Computed values

Formula; Space group; Functional; Density of states within about 0.4 eV of the Fermi energy [states/eV per atom]
PtRuNi2Si2; #99; PBEsol+SOC; 0.739
CaMgAu2Sn; #22; HSE06; 0.431